G0W0@r2SCAN gives Mg4Bi2O9 [No. 165] (start: r²SCAN) a minimum over k of Ec(k) − Ev(k) in r2SCAN-based G0W0 of 3.61 eV and a ΔEg (direct minus fundamental, G0W0 from r²SCAN) of 0.03 eV.
r2SCANh predicts that Al15GaC8S8 [No. 5] has a total magnetic moment per atom of 0.00 μ_B/atom.
PBE0 gives In7AgSi4F24 [No. 215] a calculated VBM–CBM gap of 5.10 eV.
HSE06 gives anti-bixbyite trimagnesium diphosphide a calculated minimum direct band gap of 2.23 eV. When it is measured, the band gap is 1.6 eV (approximate value).
r2SCAN0 gives La2Si3O9 [No. 176] an E_form of -3.43 eV per atom.
r2SCAN gives the (111) facet of pyrochlore cadmium pyrotantalate a surface energy γ of 1.38 J/m².
r2SCAN predicts that Zn8Cu5 [No. 217] has an E_form of -0.13 eV per atom. As measured, it has a formation enthalpy of -158 kJ/mol (298 K).
r2SCAN+rVV10 predicts that the (010) surface of Hf3Sn [Cmcm] has a surface energy γ of 1.80 J/m².
r2SCAN+rVV10 gives the (10-17) surface of CeThN2 [R-3m] a surface energy γ of 1.50 J/m².
r2SCAN+D4 gives ZnSb4N6H18S7 [No. 2] a crystallographic density Dx of 2.92 g/cm^3 and an E_hull (compound itself excluded from the hull) of -13 meV atom⁻¹.
r2SCAN predicts that Na3Sr3GaAs4 [P63mc] has an electronic part of the relative permittivity at the r²SCAN level of 7.33.
r2SCAN predicts that YIn3N4 [Cm] has a total magnetic moment per atom of 0.00 μ_B/atom.
band alignment in G0W0 (on r2SCAN's bands) predicts that the (010) facet of lutetium orthoaluminate (LuAlO3) [No. 62] has an E_vac − E_VBM at the G0W0 level of 7.38 eV and an E_vac − E_CBM (G_0W_0) of -1.42 eV.
the study of adsorption in HSE06+D4 (starting from r2SCAN's structures) predicts that the (131) facet of Hf5MgN6 [No. 12] has an energy of adsorption of hydrogen from D4-corrected HSE06 of -0.68 eV, an energy of adsorption of sulfur from D4-corrected HSE06 of -2.08 eV and a HSE06+D4 adsorption energy difference (H minus S) of 1.40 eV.
r2SCAN predicts that Zr8Hf8CN15 [No. 160] (spin polarisation off) has an E_form of -1.88 eV per atom.
r2SCAN+rVV10 predicts that Sr2MnSn2O8 [C2/m] has a shear modulus G of 50 GPa and an E of 131 GPa.
the study of doping limits (r2SCAN+rVV10, against HSE06's band edges) gives GeSeS [P21/c] a CBM energy minus n-type Fermi-level pinning energy of -0.23 eV and a p-type pinning level E_pin − E_VBM of -0.05 eV.
r2SCAN+U+rVV10 gives the (001) surface of ZnAu2O4 [I41/amd] a surface energy γ of 0.65 J/m².
r2SCAN gives the (113) facet of GaPd5As [No. 123] a surface energy γ of 1.38 J/m².
r2SCAN predicts that Al3Ho [No. 221] has a crystallographic density Dx of 5.44 g/cm^3, an E_hull (compound itself excluded from the hull) of 7 meV atom⁻¹ and a DOS at the Fermi level of 0.27 per eV per atom. When it is measured, the density is 5.324 g/cm³ (cubic, X-ray density).
r2SCAN gives Mg4O9As2 [No. 14] an E_form of -2.31 eV per atom.
r2SCAN with independent particles and G0W0's gap, at long wavelengths predicts that magnesium monoxide (MgO) [No. 225] (gap: G0W0, wavelength: 589, thickness: 500) has a zero-frequency IPA refractive index n(0) of 1.63 and an independent-particle birefringence Δn in the long-wavelength limit of 0.000. As measured, it has a refractive index of 1.737 (polycrystal, at 587.6 nm, hot-pressed, Irtran 5).
r2SCAN+rVV10 predicts that Cu27Se20 [No. 81] has a volume of 18.1 A^3/atom.
r2SCAN predicts that the (0001) surface of BaCu4As2 [R-3m] (remark: on (0001), next to Ba and Cu) has a H2 dissociation barrier relative to the adsorbed molecule at the r2SCAN level of 0.51 eV, a dissociative adsorption barrier of gas-phase H2 (r2SCAN) of 0.447 eV, a r2SCAN dissociative adsorption energy of H2 (adjacent fragments) of -0.38 eV and a r2SCAN transition-state energy for H2 dissociation of 0.45 eV.